We ran MACE-MPA-0 (machine-learned potential) on YMn2Co2 (I4/mmm, #139) (+1% biaxial strain in the (110) plane) and found that its volume per atom is 15.8 A^3/atom.
We ran PBEsol on CrTiSiC3 (P3m1) and found that its density of states N(E) averaged over approximately E_F ± 0.2 eV is 0.417 states/eV per atom, its spin polarisation in the vicinity of the Fermi level is 13.09 %, its Hill shear modulus is 36.03 GPa, its modulus of elasticity (Hill average) is 101.7 GPa, its stiffness matrix element C11 is 314.3 GPa and its stiffness matrix element C12 is 136.6 GPa.
When RhRu4Ni3 (P2/m, #10) is calculated with HSE06, the calculated band gap E_g is 0.00 eV.
We ran PBEsol on MgCdSTe (R3m, #160) and found that its direction-averaged hole mass m_h (harmonic mean) is 0.264 m₀, its Hill shear modulus is 14.85 GPa, its modulus of elasticity (Hill average) is 40.22 GPa, its stiffness matrix element C11 is 70.55 GPa and its stiffness matrix element C12 is 34.92 GPa.
When In5C3N (P63mc, #186) (+1.5% biaxial strain in the (10-10) plane, other dimensions held) is calculated with r2SCAN, the E_strain is 5.144 meV/atom and the average in-plane normal stress (+ tensile, − compressive) is 3.399 GPa.
We ran PBEsol on Cd5MgS5Se (Cm) and found that its volume per atom is 25.0 A^3/atom.
We ran r²SCAN+rVV10 on Mn4AgC2As (P-6m2) and found that its volume per atom is 11.7 A^3/atom.
When Na3Li3Zn2NiO6 (P31m, #157) is calculated with PBEsol, the spin polarisation in the vicinity of the Fermi level is -99.64 % and the largest atomic spin magnetic moment is 1.442 μB.
We ran PET-OMat-S (machine-learned potential) on ScIn3C3 (P63/mmc) and found that its compression modulus is 106 GPa.
When Na2H4InO4Cl (P4/nmm, #129) is calculated with GAM, the formation enthalpy is -1.28 eV per atom.
We ran mBEEF on Ta5Mn4Ni (P4/mmm, #123) (at 16 GPa) and found that its density of states N(E) averaged over approximately E_F ± 0.2 eV is 0.549 states/eV per atom.
We ran PBEsol on CuBiS2 (R-3m) and found that its formation enthalpy is -0.22 eV per atom. Experiment gives CuBiS2 (Pnma) a formation enthalpy of -138.2 kJ/mol (298 K, EMF).